Computed values

Compound, Space group, System, Functional, Calculated energy band gap [eV], observed
orthorhombic perovskite KNbO₃, -, Amm2 symmetry before relaxation, GW (G0W0@PBE), 3.57, -
orthorhombic Ti₃GeO₄, No. 44, -, vdW-DF-cx, 0.00, -
tetragonal BeTeO₄, No. 82, -, r2SCANh, 4.42, -
L12 MnPt3, Pm-3m, -, RPBE, 0.00, -
hexagonal ordered Ge₁.₅Si₁.₅N₄, No. 174, -3% equibiaxial strain in (0001), PBE, 3.43, -
beta-Si3N4, P63/m, at 9 GPa, r2SCAN0, 7.05, Si3N4 (amorphous) at ambient pressure: band gap 5.0 eV (approximate value)
tetragonal ScTaO₄, No. 115, -, HSEsol, 4.07, -
trigonal AuAlTe₂, No. 156, -3.6% equibiaxial strain in (0001), r2SCAN+D3(BJ), 0.00, -
monoclinic Bi₄AsTe₄Cl, No. 12, -, r2SCAN+rVV10, 0.00, -
MgZn2-type YRe₂, -, using the ZrRe₂ cell parameters, PBE, 0.00, "unstrained YRe2 (C14, P63/mmc): band gap 0 eV (a metal, no gap)"
hexagonal In₂GaAlO₆, No. 187, -, GW (G0W0@PBE), 3.49, -
Hg2NBr, R3m, -, HSE06, 0.00, -